We ran r2SCAN+rVV10 on HfCp2Cl2 adsorbed on amorphous Si3N4 with 4.3 NH2 and 4.3 NH per nm² (coverage 0.86 per nm², intact) (remark: one small patch, and a learned potential made the glass; the surface is metastable, as it has a lower form) and found that its shortest non-bonded adsorbate H to surface N distance is 2.30 Å, its largest Hf-Cl bond length change, adsorbed minus free molecule is 0.046 Å and its largest Hf-C bond length change, adsorbed minus free molecule is -0.036 Å.